DFT results

## rhombohedral Sc₂AsTe in R3̄m, #166, Br on the Te site, 1 in 7
r2SCAN+SOC results
density of states within about 0.4 eV of the Fermi level: 0.474 states/eV per atom

## LaAuO3 in P21/m, Co substituting for Au, 1 in 6
HSE results
theoretical widest gap near the Fermi level: 3.203 eV
theoretical gap between filled and empty levels: 3.203 eV
net spin moment of the cell: 2 μB
largest spin moment on one atom: 1.842 μB

## monoclinic VHfS₂Se₂ in Pm, #6
r2SCAN+D3(BJ) results
formation energy: -1.29 eV per atom

## tetragonal In₂PtRhBa in P4/nmm, #129
GGA-PBEsol results
remark: without LO-TO splitting
highest zone-center phonon: 197 cm⁻¹